Calculated properties

- amorphous SiO2 with a surface OH density of 4.1 nm⁻², surface O atom (bonded to Si, and to W of the adsorbate; 0.4 Å below the adsorbate-free surface's top heavy atom; one of 2 alike) beside the adsorbed product of the step O-H* + O-WF5* → (O)2WF4* + HF (earlier: WF6 binds at O-H and loses F as HF), 0.69 nm⁻² coverage: r²SCAN ΔSCF on r²SCAN+rVV10 geometries (remark: its lab check passed, but had no case like this; one small patch, and a learned potential made the glass; the surface is metastable, as it has a lower form; the product may have lower forms) core-level O 1s binding energy (from the vacuum level of the adsorbate-free surface, calibrated to one measured line) 538.14 eV, core-level O 1s binding-energy shift (relative to the substrate's own line) -0.06 eV, initial-state part of the O 1s shift (relative to the substrate's own line) 0.70 eV, final-state (screening) part of the O 1s shift (relative to the substrate's own line) -0.76 eV
- Mo(110), with half a layer of O in threefold hollows (2×1), O atom (bonded to C, and to Mo of the surface) of intact adsorbed tricarbonyl(1,3-cyclohexadiene)ruthenium, coverage 0.89 per nm²: RPBE ΔSCF on r²SCAN+rVV10 geometries (remark: its lab check passed, but had no case like this; at best metastable, as a reacted form is lower) core-level O 1s binding energy (from the Fermi level, calibrated to one measured line) 531.27 eV
- hydroxylated monoclinic HfO2(-111), with 2.3 terminal OH and 2.3 bridging OH per nm², surface O atom (bonded to 2 Hf, and to Mo of the adsorbate; 0.5 Å below the adsorbate-free surface's top heavy atom) beside intact adsorbed MoOCl4, coverage 0.76 per nm²: PBEsol ΔSCF on r²SCAN+rVV10 geometries (remark: its lab check passed, but had no case like this; partly dissociated, with a bond stretched by over 18%; a bond of the surface opens) core-level O 1s binding energy (from the vacuum level of the adsorbate-free surface, calibrated to one measured line) 536.26 eV, core-level O 1s binding-energy shift (relative to the substrate's own line) 0.92 eV
- bare amorphous InGaZnO4, surface O atom (bonded to 2 Ga, and to B of the adsorbate; 0.3 Å below the adsorbate-free surface's top heavy atom) beside intact adsorbed BF3, coverage 0.86 per nm²: r²SCAN ΔSCF on r²SCAN+rVV10 geometries (remark: its lab check passed, but had no case like this; one small patch, and a learned potential made the glass) core-level O 1s binding energy (from the vacuum level of the adsorbate-free surface, calibrated to one measured line) 537.84 eV, core-level O 1s binding-energy shift (relative to the substrate's own line) 1.80 eV, initial-state part of the O 1s shift (relative to the substrate's own line) 0.95 eV, final-state (screening) part of the O 1s shift (relative to the substrate's own line) 0.85 eV
- clean α-Al2O3(0001), surface O atom (bonded to 5 Al; 2.2 Å below the adsorbate-free surface's top heavy atom; one of 2 alike) beside reacted CF3COOH (split into C2F3O2 (on Al) and H (on O)), 0.73 nm⁻² coverage: HSE06 ΔSCF on r²SCAN+rVV10 geometries (remark: its lab check passed, but had no case like this; other products may be lower) core-level O 1s binding energy (from the vacuum level of the adsorbate-free surface, calibrated to one measured line) 535.65 eV, core-level O 1s binding-energy shift (relative to the substrate's own line) 0.42 eV
- amorphous SiO2 film on amorphous InGaZnO4, mean line of the regular O atoms inside the amorphous InGaZnO4 in a stack: HSE06 ΔSCF (remark: one small model of the interface) core-level O 1s binding energy (from the valence band maximum of amorphous InGaZnO4, calibrated to one measured line) 527.80 eV
- bare (111)-oriented iridium surface, O atom (in C4CrO4; bonded to C; O-C 1.15 Å; one of 3 alike) of reacted Cr(CO)6 (split into C4CrO4 (on Ir) and 2 × CO (on Ir)), 0.98 nm⁻² coverage: PBEsol ΔSCF on r²SCAN+rVV10 geometries (remark: its lab check passed, but had no case like this; other products may be lower) core-level O 1s binding energy (from the Fermi level, calibrated to one measured line) 531.74 eV
- Si(001) channel with Al-doped HfO2/SiO2 as gate dielectric, mean line of the regular O atoms inside the amorphous SiO2 on the channel's lower face in a stack: r²SCAN ΔSCF on HSE06 geometries (remark: one small model of the interface; includes this model's interface dipole) core-level O 1s binding energy (from the valence band maximum of Si, calibrated to one measured line) 532.35 eV
- Ru(0001) with a quarter monolayer of atomic oxygen adsorbed at hcp hollows in a (2×2) arrangement, O atom (in C5O5W; bonded to C, and to Ru of the surface; one of 2 alike) of reacted W(CO)6 (split into C5O5W (on Ru) and CO (on Ru)), 0.99 nm⁻² coverage: RPBE ΔSCF on r²SCAN+rVV10 geometries (remark: its lab check passed, but had no case like this; other products may be lower) core-level O 1s binding energy (from the Fermi level, calibrated to one measured line) 531.33 eV
- hydroxylated wz-ZnO(0001) (5.6 μ-OH nm⁻²): PBEsol ΔSCF on r²SCAN+rVV10 geometries (remark: the slab has an unscreened polarization field) core-level O 1s binding energy (interior line, about 5 Å deep, from the vacuum level, calibrated to one measured line) 533.52 eV
- dimerized Si(100) (2×1) fully covered by OH/H pairs, one per dimer, with the OH groups in line along one side of the row, surface O atom (bonded to H and Si, and to Hf of the adsorbate; 0.1 Å below the adsorbate-free surface's top heavy atom) beside intact adsorbed Hf(OMe)4, 0.85 nm⁻² coverage: PBEsol ΔSCF on r²SCAN+rVV10 geometries (remark: its lab check passed, but had no case like this) core-level O 1s binding energy (from the vacuum level of the adsorbate-free surface, calibrated to one measured line) 537.31 eV
- clean In2O3(111) (bixbyite, space group Ia-3), surface O atom (bonded to 3 In, and to Si of the adsorbate; 0.1 Å above the adsorbate-free surface's top heavy atom) beside the adsorbed product of the step SiMe3(NMe2) → SiMe3* + NMe2*, 0.56 nm⁻² coverage: PBEsol ΔSCF on r²SCAN+rVV10 geometries (remark: its lab check passed, but had no case like this; the product may have lower forms) core-level O 1s binding energy (from the vacuum level of the adsorbate-free surface, calibrated to one measured line) 536.21 eV, core-level O 1s binding-energy shift (relative to the substrate's own line) 1.10 eV
- hydroxylated MgO(111), with 13.1 bridging OH per nm², surface O atom (bonded to H and 3 Mg; level with the surface's top heavy atom; one of 12 alike): r²SCAN ΔSCF on r²SCAN+rVV10 geometries core-level O 1s binding energy (from the vacuum level, calibrated to one measured line) 534.41 eV, core-level O 1s binding-energy shift (relative to the substrate's own line) 2.18 eV, initial-state part of the O 1s shift (relative to the substrate's own line) 1.09 eV, final-state (screening) part of the O 1s shift (relative to the substrate's own line) 1.09 eV
- metal-insulator-metal stack (monoclinic HfO2(010), W(110) electrodes, O excess of 5.6 atoms/nm²), O atom (bonded to 2 Hf at 1.99 Å with an angle of 109°; 2.0 Å from the defect's centre; 1.8 Å into the monoclinic HfO2(010) from the electrode's outer plane) at a W vacancy (in the electrode's outer plane) in a stack: PBEsol ΔSCF on r²SCAN geometries (remark: atoms' shifts narrowly missed their lab check; one small model of the interface; the oxide's binding energies are probably too high) core-level O 1s binding energy (from the Fermi level, calibrated to one measured line) 530.31 eV
- clean h-La2O3(0001) surface, surface O atom (bonded to 2 La, and to Hf of the adsorbate; 1.1 Å above the adsorbate-free surface's top heavy atom) beside the adsorbed product of the step Hf(NMe2)4 → Hf(NMe2)3* + NMe2*, 0.83 nm⁻² coverage: HSE06 ΔSCF on r²SCAN+rVV10 geometries (remark: its lab check passed, but had no case like this; the product may have lower forms; a little less sure, as it converged slowly) core-level O 1s binding energy (from the vacuum level of the adsorbate-free surface, calibrated to one measured line) 533.28 eV
- pristine (-111) facet of m-ZrO2, surface O atom (bonded to 2 Zr, and to Si of the adsorbate; 0.1 Å above the adsorbate-free surface's top heavy atom) beside reacted SiH4 (split into SiH3 (on O) and H (on Zr)), 0.75 nm⁻² coverage: r²SCAN ΔSCF on r²SCAN+rVV10 geometries (remark: its lab check passed, but had no case like this; other products may be lower) core-level O 1s binding energy (from the vacuum level of the adsorbate-free surface, calibrated to one measured line) 535.67 eV, core-level O 1s binding-energy shift (relative to the substrate's own line) 0.52 eV, initial-state part of the O 1s shift (relative to the substrate's own line) -0.21 eV, final-state (screening) part of the O 1s shift (relative to the substrate's own line) 0.73 eV
- monoclinic HfO2(010) between TiN(001) electrodes, added O atom (bonded to 3 Hf at 2.10 to 2.20 Å and 1 Ti at 2.16 Å; 2.1 Å into the monoclinic HfO2(010) from the electrode's outer plane) at interstitial O (2.1 Å into the monoclinic HfO2(010) from the electrode's outer plane) in a stack: LAK ΔSCF on r²SCAN geometries (remark: atoms' shifts narrowly missed their lab check; one small model of the interface; the stack has a lower, rebuilt form; includes a wider rearrangement of the stack; atoms move off their sites; the oxide's binding energies are probably too high) core-level O 1s binding energy (from the Fermi level, calibrated to one measured line) 531.57 eV
- pristine RuAl(110), O atom (bonded to C, and to Al of the surface) of intact adsorbed COS, 1.00 nm⁻² coverage: RPBE ΔSCF on r²SCAN+rVV10 geometries (remark: its lab check passed, but had no case like this; at best metastable, as a reacted form is lower) core-level O 1s binding energy (from the Fermi level, calibrated to one measured line) 530.39 eV
- amorphous Al2O3 film on amorphous InGaZnO4, mean line of the regular O atoms inside the amorphous InGaZnO4 in a stack: HSE06 ΔSCF (remark: one small model of the interface) core-level O 1s binding energy (from the valence band maximum of amorphous InGaZnO4, calibrated to one measured line) 527.74 eV
- metal–insulator–metal stack of o-Hf0.5Zr0.5O2 and two W(001) contacts, enriched in oxygen by 6.0 atoms per nm², O atom (bonded to 2 Zr at 2.00 to 2.20 Å and 1 W at 2.23 Å; 2.0 Å into the orthorhombic Hf0.5Zr0.5O2 from the electrode's outer plane that the polarization points towards) in a stack: LAK ΔSCF on r²SCAN geometries (remark: atoms' shifts narrowly missed their lab check; one small model of the interface; the stack has a lower, rebuilt form; the oxide's binding energies are probably too high) core-level O 1s binding energy (from the Fermi level, calibrated to one measured line) 530.15 eV
- gaseous bis(acetylacetonato)zinc (Zn(acac)2), O atom (bonded to C and Zn; one of 4 alike), gas phase, single molecule: r²SCAN ΔSCF on r²SCAN+rVV10 geometries (remark: its lab check passed, but lacked some of these elements) core-level O 1s binding energy (from the vacuum level, calibrated to one measured line) 537.15 eV, core-level O 1s binding-energy shift (relative to O bonded to 2 H in gaseous H2O) -2.75 eV, initial-state part of the O 1s shift (relative to O bonded to 2 H in gaseous H2O) -0.22 eV, final-state (screening) part of the O 1s shift (relative to O bonded to 2 H in gaseous H2O) -2.53 eV
- gaseous tricarbonyl(nitrosyl)cobalt (Co(CO)3(NO)), O atom (bonded to N), gas phase, single molecule: r²SCAN ΔSCF on r²SCAN+rVV10 geometries core-level O 1s binding energy (from the vacuum level, calibrated to one measured line) 540.25 eV, core-level O 1s binding-energy shift (relative to O bonded to 2 H in gaseous H2O) 0.35 eV, initial-state part of the O 1s shift (relative to O bonded to 2 H in gaseous H2O) 3.46 eV, final-state (screening) part of the O 1s shift (relative to O bonded to 2 H in gaseous H2O) -3.11 eV